First-principles data

Calculations on BaTaRhO6 (space group No. 149) with PBEsol yield a C13 of 61.93 GPa, a C33 of 103.7 GPa, a C44 of 31.62 GPa, a largest local spin magnetic moment μ_spin of 0.937 Bohr magnetons and a Poisson's ratio νH in the Hill approximation of 0.339.
Calculations on NaAu3Co4O8 (space group No. 44) with r2SCAN yield a formation energy per atom of -1.0 eV/atom.
Calculations on a neutral Al vacancy (site 3 of 3) in ScAl2N3 (space group P-6m2) (48-atom cell, from the pure elements) with MS-PBEl (remark: doubtful: it includes the strain energy of another functional's geometry) yield a ΔEf of 7.0 eV.
With HSE06, we obtain for the (001) face of SrHN (space group No. 63) (film 8.1 angstroms in thickness) a computed Eg of 2.0 eV.
With PBEsol, we obtain for Fe2BiSb3F16 (space group No. 8) a magnetic moment per atom of 0.4 μ_B/atom.
Calculations on the (010) face of Pb6S5Te (space group No. 12) (film 12.8 angstroms in thickness) with PBEsol yield a computed minimum vertical band gap of 0.914 eV.
With r2SCAN+rVV10, we obtain for the Co_Cr defect in alpha-Cr (substitution level 1/32) (remark: doubtful) an electronic DOS in a window of about ±0.4 eV centered on the Fermi energy of 0.241 states/eV per atom, a spin polarisation of the electronic states near the Fermi level of 45.49 %, a total spin moment per cell of 3.699 Bohr magnetons and a largest local spin magnetic moment μ_spin of 2.551 Bohr magnetons.
With PET-MAD-S 1.6 (machine-learned potential), we obtain for Mg4Ag2Au4InHg (space group No. 10) an isotropic aggregate VS of 1.420 km s⁻¹ and a Debye temperature from elastic constants of 180.8 K.
Calculations on the (10-10) face of Y3Ir2NiAl3 (space group No. 189) (film 12.0 angstroms in thickness) with r2SCAN yield a nearest-neighbor distance averaged over all atoms of 2.659 Å, a distance between the top and bottom atomic planes of the slab of 10.76 Å and a shortest interatomic contact of 2.542 Å.
Calculations on the (101) face of U2SbN2 (space group No. 139) (film 3.6 angstroms in thickness) with HISS yield a computed Eg of 0.0 eV.
With LDA, we obtain for the (100) surface of Cu8In (space group I4/mmm) (11.6 Å film) an electronic DOS in a window of about ±0.2 eV centered on the Fermi energy of 0.346 states/eV per atom.
Calculations on the (110) face of Sc2NiIn (space group No. 123) (film 9.0 angstroms in thickness) with PBEsol yield a surface formation energy of 1.2 J m-2.